Computed values

Within BLYP, the (100) surface of tetragonal LaOCl (P4/nmm) (12.4 Å film) (remark: doubtful: it includes the strain energy of another functional's geometry) is found to have a surface energy γ of 0.6 J/m2. Within PET-OMAD-S (machine-learned potential), a (11-20) slab of In3PAs2 (P3m1) (film 8.5 angstroms in thickness) is found to have a surface energy γ of 0.6 J/m2. The (010) surface of příbramite (CuSbSe2) (Pnma) (6.1 Å film) was studied in r²SCAN (remark: doubtful: it includes the strain energy of another functional's geometry), where its surface energy γ equals 0.3 J/m2. The (11-20) surface of CdZn4Se5 (R3m) (6.1 Å film) was studied in LDA (remark: doubtful: it includes the strain energy of another functional's geometry), where its surface energy γ equals 0.5 J/m2. A (11-20) slab of CdPbSSe (R3m) (film 4.1 angstroms in thickness) was studied in PBEsol, where its surface energy γ equals 0.2 J/m2. Within PBEsol, a (100) slab of Sr2ZrTiO6 (I4/m) (film 8.4 angstroms in thickness) is found to have a surface energy γ of 1.1 J/m2. Within PBE, a (100) slab of tetragonal ZrO2 (film 7.2 angstroms in thickness) is found to have a surface energy γ of 0.9 J/m2. Measurements on ZrO2 (tetragonal, P42/nmc) find a mean surface energy of 0.9 J/m² (powder, nanostructure, surface enthalpy, nanocrystalline, area from XRD crystallite size, oxide melt solution calorimetry). Within MACE-MPA-0 (machine-learned potential), a (001) slab of MgSiO3 (C2/m) (film 5.6 angstroms in thickness) is found to have a surface energy γ of 1.1 J/m2.